Computed values

At the PET-OMat-S (machine-learned potential) level, tetragonal Co1 F6 K2 Mn1 (P4/mmm) (remark: not the ground state) shows a bulk modulus B_0 of 65 GPa. At the PET-OMat-S+D3(BJ) (machine-learned potential) level, tetragonal Hg1 I4 Li2 (I-4) shows a bulk modulus B_0 of 15 GPa. According to PET-OMAD-S (machine-learned potential), orthorhombic C1 K1 N1 Te1 (Pbcm) has a bulk modulus B_0 of 12 GPa. Measurements on NiBr2 (R-3m) find a bulk modulus of 26.8 GPa. At the DFT (LDA) level, NiBr2 (R-3m) shows a bulk modulus B_0 of 34 GPa.